TaN (tantalum(III) nitride) (P-6m2, #187), osmium diffusing by the vacancy mechanism, substituting for Ta, as a complex with a vacant Ta site
functional: r2SCAN meta-GGA
Bader charge of Os in the lowest-energy configuration: 0.55 e
μ(Os) in the lowest-energy state: 0 μB
defect relaxation volume in the ground state: -2.9 Å³
d_min(Os-N) in the lowest-energy configuration: 1.94 angstrom

MoN (Pnma), Os migration by the interstitial mechanism, axes b < c < a
functional: r2SCAN meta-GGA
Bader atomic charge of osmium in the transition-state configuration: -0.04 e
Os magnetic moment at the saddle point: 0 μB
defect relaxation volume in the saddle-point configuration: 24.8 Å³
d_min(Os-N) at the TS: 1.83 angstrom
d_min(Os-Mo) at the TS: 2.24 angstrom